First-principles data

crystal  space group  theory  result
HfCoNiCu  Pmmm  r²SCAN  volume-normalised absorption cross-section of a small spherical particle in water over 400–700 nm 9.2 μm²/μm³; volume-normalised absorption cross-section of a small spherical particle in water over 700–1350 nm 2.0 μm²/μm³
Pr2CoPtO6  P21/c  r2SCAN+U  maximum sphere-projected spin moment m_s without 4f moments 2.55 μB; energy of the lowest competing magnetic order relative to the lowest altermagnetic order -3.5 meV per magnetic atom
KInCl2F2  P4/mmm  r²SCAN  ab-plane hole mass 2.5 mₑ; hole eff. mass (c direction) 0.56 mₑ
La3Y13O24  P1  r²SCAN  elastic constant C45 9.6 GPa; elastic constant C46 -0.2 GPa; elastic constant C56 0.0 GPa